{"formula": "CoIrNi2Rh", "sg": "P21/m, monoclinic", "xc": "DFT-r2SCAN", "electric field gradient (EFG) V_zz at cobalt nuclei [×10²¹ V/m²]": 2.96, "asymmetry parameter η of the Co EFG tensor": 0.63, "modulus of the cobalt nuclear quadrupole coupling e²Qq/h [MHz]": 30.1, "highest NQR transition frequency for Co [MHz]": 6.17, "electric field gradient (EFG) V_zz at rhodium nuclei [×10²¹ V/m²]": -1.08, "asymmetry parameter η of the Rh EFG tensor": 0.86}
{"formula": "C20H13IO2S", "sg": "P-1, triclinic", "xc": "r²SCAN+rVV10", "electric field gradient (EFG) V_zz at sulfur nuclei [×10²¹ V/m²]": -19.6, "asymmetry parameter η of the S EFG tensor": 0.17, "modulus of the sulfur nuclear quadrupole coupling e²Qq/h [MHz]": 32.8, "highest NQR transition frequency for S [MHz]": 16.5, "electric field gradient (EFG) V_zz at iodine nuclei [×10²¹ V/m²]": 110, "asymmetry parameter η of the I EFG tensor": 0.04}
{"formula": "Sr2NiCu3", "sg": "Fmmm", "xc": "DFT-r2SCAN", "electric field gradient (EFG) V_zz at nickel nuclei [×10²¹ V/m²]": 0.61, "asymmetry parameter η of the Ni EFG tensor": 0.12, "modulus of the nickel nuclear quadrupole coupling e²Qq/h [MHz]": 2.39, "highest NQR transition frequency for Ni [MHz]": 1.20}
{"formula": "Mn4ZnSiC2", "sg": "P-6m2", "xc": "DFT-r2SCAN", "electric field gradient (EFG) V_zz at zinc nuclei [×10²¹ V/m²]": -6.21, "asymmetry parameter η of the Zn EFG tensor": 0.00, "modulus of the zinc nuclear quadrupole coupling e²Qq/h [MHz]": 18.3, "highest NQR transition frequency for Zn [MHz]": 5.49, "electric field gradient (EFG) V_zz at silicon nuclei [×10²¹ V/m²]": -6.62, "asymmetry parameter η of the Si EFG tensor": 0.00}
{"formula": "CCo2SnY2", "sg": "Immm, orthorhombic", "xc": "DFT-r2SCAN", "electric field gradient (EFG) V_zz at yttrium nuclei [×10²¹ V/m²]": 4.72, "asymmetry parameter η of the Y EFG tensor": 0.36, "electric field gradient (EFG) V_zz at cobalt nuclei [×10²¹ V/m²]": -2.37, "asymmetry parameter η of the Co EFG tensor": 0.47, "modulus of the cobalt nuclear quadrupole coupling e²Qq/h [MHz]": 24.0, "highest NQR transition frequency for Co [MHz]": 5.03}
{"formula": "PrRuSi2", "sg": "P21/m, monoclinic", "xc": "DFT-r2SCAN", "electric field gradient (EFG) V_zz at ruthenium nuclei [×10²¹ V/m²]": -3.16, "asymmetry parameter η of the Ru EFG tensor": 0.18, "modulus of the ruthenium nuclear quadrupole coupling e²Qq/h [MHz]": 35.1, "highest NQR transition frequency for Ru [MHz]": 10.5}
{"formula": "As2BaF12", "sg": "P-1, triclinic", "xc": "r²SCAN+rVV10", "electric field gradient (EFG) V_zz at barium nuclei [×10²¹ V/m²]": -1.14, "asymmetry parameter η of the Ba EFG tensor": 0.95, "modulus of the barium nuclear quadrupole coupling e²Qq/h [MHz]": 6.52, "highest NQR transition frequency for Ba [MHz]": 3.72, "electric field gradient (EFG) V_zz at arsenic nuclei [×10²¹ V/m²]": -1.85, "asymmetry parameter η of the As EFG tensor": 0.69}
{"formula": "Cl7K3V", "sg": "Cm, monoclinic", "xc": "r²SCAN+U+rVV10", "electric field gradient (EFG) V_zz at vanadium nuclei [×10²¹ V/m²]": 7.87, "asymmetry parameter η of the V EFG tensor": 0.90, "modulus of the vanadium nuclear quadrupole coupling e²Qq/h [MHz]": 9.89, "highest NQR transition frequency for V [MHz]": 1.93}
{"formula": "ORb2S2Zn2", "sg": "C2/m, monoclinic", "xc": "DFT-r2SCAN", "electric field gradient (EFG) V_zz at sulfur nuclei [×10²¹ V/m²]": 3.75, "asymmetry parameter η of the S EFG tensor": 0.62, "modulus of the sulfur nuclear quadrupole coupling e²Qq/h [MHz]": 6.30, "highest NQR transition frequency for S [MHz]": 3.35}
{"formula": "Cl5NaPa", "sg": "C2/c, monoclinic", "xc": "r²SCAN+rVV10", "electric field gradient (EFG) V_zz at sodium nuclei [×10²¹ V/m²]": -0.54, "asymmetry parameter η of the Na EFG tensor": 0.44, "modulus of the sodium nuclear quadrupole coupling e²Qq/h [MHz]": 1.36, "highest NQR transition frequency for Na [MHz]": 0.701}
{"formula": "CsRuSe2", "sg": "C2/c, monoclinic", "xc": "r²SCAN+rVV10", "electric field gradient (EFG) V_zz at cesium nuclei [×10²¹ V/m²]": -3.18, "asymmetry parameter η of the Cs EFG tensor": 0.01, "modulus of the cesium nuclear quadrupole coupling e²Qq/h [MHz]": 0.264, "highest NQR transition frequency for Cs [MHz]": 0.057, "electric field gradient (EFG) V_zz at ruthenium nuclei [×10²¹ V/m²]": -12.3, "asymmetry parameter η of the Ru EFG tensor": 0.07}
{"formula": "NiRhV2", "sg": "P4/mmm, tetragonal", "xc": "DFT-r2SCAN", "electric field gradient (EFG) V_zz at vanadium nuclei [×10²¹ V/m²]": 1.12, "asymmetry parameter η of the V EFG tensor": 0.33, "modulus of the vanadium nuclear quadrupole coupling e²Qq/h [MHz]": 1.40, "highest NQR transition frequency for V [MHz]": 0.297, "electric field gradient (EFG) V_zz at nickel nuclei [×10²¹ V/m²]": -0.05, "asymmetry parameter η of the Ni EFG tensor": 0.00}
{"formula": "MgZnSi2As4", "sg": "I-4", "xc": "DFT-r2SCAN", "electric field gradient (EFG) V_zz at magnesium nuclei [×10²¹ V/m²]": 0.66, "asymmetry parameter η of the Mg EFG tensor": 0.00, "modulus of the magnesium nuclear quadrupole coupling e²Qq/h [MHz]": 3.15, "highest NQR transition frequency for Mg [MHz]": 0.946, "electric field gradient (EFG) V_zz at zinc nuclei [×10²¹ V/m²]": 2.21, "asymmetry parameter η of the Zn EFG tensor": 0.00}
{"formula": "Ag2I4LiNa", "sg": "I-4, tetragonal", "xc": "r²SCAN+rVV10", "electric field gradient (EFG) V_zz at sodium nuclei [×10²¹ V/m²]": -0.066, "asymmetry parameter η of the Na EFG tensor": 0.00, "modulus of the sodium nuclear quadrupole coupling e²Qq/h [MHz]": 0.165, "highest NQR transition frequency for Na [MHz]": 0.083, "electric field gradient (EFG) V_zz at lithium nuclei [×10²¹ V/m²]": 0.012, "asymmetry parameter η of the Li EFG tensor": 0.00}
{"formula": "Cl6Fr2NaSb", "sg": "Fm-3m, cubic", "xc": "r²SCAN+rVV10", "electric field gradient (EFG) V_zz at francium nuclei [×10²¹ V/m²]": 0.00, "electric field gradient (EFG) V_zz at sodium nuclei [×10²¹ V/m²]": 0.00, "electric field gradient (EFG) V_zz at antimony nuclei [×10²¹ V/m²]": 0.00, "electric field gradient (EFG) V_zz at chlorine nuclei [×10²¹ V/m²]": 10.3, "asymmetry parameter η of the Cl EFG tensor": 0.00, "modulus of the chlorine nuclear quadrupole coupling e²Qq/h [MHz]": 20.3}
{"formula": "KHg2", "sg": "Imma", "xc": "DFT-r2SCAN", "electric field gradient (EFG) V_zz at potassium nuclei [×10²¹ V/m²]": 0.54, "asymmetry parameter η of the K EFG tensor": 0.21, "modulus of the potassium nuclear quadrupole coupling e²Qq/h [MHz]": 0.789, "highest NQR transition frequency for K [MHz]": 0.398}
{"formula": "BiO4Yb", "sg": "P2/c, monoclinic", "xc": "DFT-r2SCAN", "electric field gradient (EFG) V_zz at bismuth nuclei [×10²¹ V/m²]": -20.7, "asymmetry parameter η of the Bi EFG tensor": 0.02, "modulus of the bismuth nuclear quadrupole coupling e²Qq/h [MHz]": 211, "highest NQR transition frequency for Bi [MHz]": 35.1}
{"formula": "InPTe4", "sg": "P-42c", "xc": "r²SCAN+rVV10", "electric field gradient (EFG) V_zz at tellurium nuclei [×10²¹ V/m²]": 70.8, "asymmetry parameter η of the Te EFG tensor": 0.60}
{"formula": "BCoTi", "sg": "P-62m, hexagonal", "xc": "DFT-r2SCAN", "electric field gradient (EFG) V_zz at titanium nuclei [×10²¹ V/m²]": -1.26, "asymmetry parameter η of the Ti EFG tensor": 0.32, "modulus of the titanium nuclear quadrupole coupling e²Qq/h [MHz]": 7.52, "highest NQR transition frequency for Ti [MHz]": 1.59, "electric field gradient (EFG) V_zz at cobalt nuclei [×10²¹ V/m²]": 0.28, "asymmetry parameter η of the Co EFG tensor": 0.80}
{"formula": "La3Ru2Ga3", "sg": "C2/m", "xc": "DFT-r2SCAN", "electric field gradient (EFG) V_zz at ruthenium nuclei [×10²¹ V/m²]": 17.9, "asymmetry parameter η of the Ru EFG tensor": 0.71, "modulus of the ruthenium nuclear quadrupole coupling e²Qq/h [MHz]": 199, "highest NQR transition frequency for Ru [MHz]": 55.2}
{"formula": "Pd4Au5Zn2", "sg": "P2/m", "xc": "DFT-r2SCAN", "electric field gradient (EFG) V_zz at zinc nuclei [×10²¹ V/m²]": 3.30, "asymmetry parameter η of the Zn EFG tensor": 0.27, "modulus of the zinc nuclear quadrupole coupling e²Qq/h [MHz]": 9.74, "highest NQR transition frequency for Zn [MHz]": 2.88}
{"formula": "LiPaSe4Sr", "sg": "Imma, orthorhombic", "xc": "r²SCAN+rVV10", "electric field gradient (EFG) V_zz at lithium nuclei [×10²¹ V/m²]": -0.061, "asymmetry parameter η of the Li EFG tensor": 0.86, "modulus of the lithium nuclear quadrupole coupling e²Qq/h [MHz]": 0.059, "highest NQR transition frequency for Li [MHz]": 0.033, "electric field gradient (EFG) V_zz at strontium nuclei [×10²¹ V/m²]": -4.30, "asymmetry parameter η of the Sr EFG tensor": 0.55}
{"formula": "BiCaMg2N", "sg": "P4/mmm, tetragonal", "xc": "DFT-r2SCAN", "electric field gradient (EFG) V_zz at nitrogen nuclei [×10²¹ V/m²]": -4.19, "asymmetry parameter η of the N EFG tensor": 0.00, "modulus of the nitrogen nuclear quadrupole coupling e²Qq/h [MHz]": 2.07, "highest NQR transition frequency for N [MHz]": 1.55}
{"formula": "IrLuSi", "sg": "Pnma, orthorhombic", "xc": "DFT-r2SCAN", "electric field gradient (EFG) V_zz at lutetium nuclei [×10²¹ V/m²]": -8.25, "asymmetry parameter η of the Lu EFG tensor": 0.27, "modulus of the lutetium nuclear quadrupole coupling e²Qq/h [MHz]": 696, "highest NQR transition frequency for Lu [MHz]": 148, "electric field gradient (EFG) V_zz at silicon nuclei [×10²¹ V/m²]": 1.87, "asymmetry parameter η of the Si EFG tensor": 0.22}